DFT results

inward diffusion of P at the TiN(100) surface, P coverage 1.4 nm⁻², inward, lowest-energy surface site → lowest-energy site at 2.15–4.3 Å depth
functional: rev-vdW-DF2
remark: not checked against measurements; the saddle leads to a state with a displaced host atom
effective barrier for the overall process, ZPE not included: 9.35 eV
zero-point vibrational energy (ZPVE) correction to the barrier height: 0.02 eV
preexponential factor A at 300 °C: 1.2e+12 s⁻¹

dissociation of adsorbed CH2C(C)OH into adsorbed CHC(C)OH and H on Ir(100)
functional: rev-vdW-DF2
d_TS(C-H), breaking bond: 1.42 Å
transition-state imaginary-mode wavenumber with immobile slab atoms, sign dropped: 622 cm-1
net adsorbate charge at the transition state from Bader analysis: -0.31 e
zero-point energy correction to the forward activation energy: -0.12 eV

w-ZnO:Cd with Cd at 25% of cation sites, Zn36Cd12O48 SQS (one configuration), (0001) film strained biaxially by +3%, homogeneous +P to -P or reverse switching through the layered hexagonal structure
functional: r2SCAN+rVV10
V‡ per cation site: 23.88 Å^3
(c/a)_TS: 1.380
theoretical band gap (at the transition state): 0.98 eV

OH adsorbed on diamond(111), with one H on each top C atom, coverage 1.14 per nm², reacted: OH2 (with H from the surface, unbound)
functional: rev-vdW-DF2//r2SCAN+rVV10
remark: not checked against measurements
adsorption energy of the reacted state relative to the gas-phase molecule (negative if exothermic): -1.29 eV